{"formula": "Ge substituting for Cu at the Σ5 (210)[001] symmetric tilt grain boundary in fcc Cu", "case": "one Ge atom per 0.14 nm² of boundary, pulled along its normal at 0 K with the lateral lattice held, 30-site bicrystal 3.6 Å across at its narrowest with boundaries 12 Å apart", "xc": "r²SCAN", "remark": "not checked against measurements", "change in ideal tensile strength relative to the clean grain boundary [%]": -27.9}
{"formula": "Zr substituting for Ni at the Σ9 (221)[1-10] symmetric tilt grain boundary in CsCl-type NiAl", "case": "coverage of 1 Zr per 0.25 nm² of grain boundary, strained in tension perpendicular to the boundary at 0 K without Poisson contraction, 56-site bicrystal supercell with a smallest lateral dimension of 4.0 Å and boundaries separated by 14 Å", "xc": "r²SCAN", "remark": "not checked against measurements; a lower structure of the boundary may exist", "change in ideal tensile strength relative to the clean grain boundary [%]": -29.4}